formula & symmetry & functional & magnetic moment [μB per atom] \\
\hline
Rb2UCl5F & Cm & r²SCAN+U & 0.22 \\
Ag1 As1 O1 Pu1 & P4/nmm & r2SCAN & 0.00 \\
Ge1 Mn3 Sn2 & P6/mmm & r2SCAN & 1.25 \\
Fe1 Hf1 O6 Sr2 & P4/mmm & r²SCAN+U & 0.40 \\
Fe1 Ta1 Te5 & Cmcm & r²SCAN+rVV10 & 0.00 \\
CoPt7 & Fm-3m & r2SCAN & 0.59 \\
Ga1 Mn1 Ti2 & P4/mmm & r2SCAN & 0.38 \\
Ba3SrPt & C2/m & r²SCAN+rVV10 & 0.08 \\
Cu3 F12 Rb2 Rh1 & R$\bar{3}$m & r2SCAN & 0.10 \\
Gd2 Ge2 Mg1 & P4/mbm & r2SCAN & 0.00 \\
Cl6 In1 K1 Pd1 & P312 & r²SCAN+rVV10 & 0.00 \\
Cl6 K2 Mn1 & Fm$\bar{3}$m & r²SCAN+U & 0.00 \\
Cl2 Cs2 F4 Os1 & Fmmm & r²SCAN+rVV10 & 0.00 \\
Cd1 Cs1 Gd1 O3 & Cmcm & r2SCAN & 0.00 \\
Fe4Rh5Pd2 & C2/m & r2SCAN & 1.73 \\
Ag2 Sc2 Y1 & P4/mbm & r2SCAN & 0.26 \\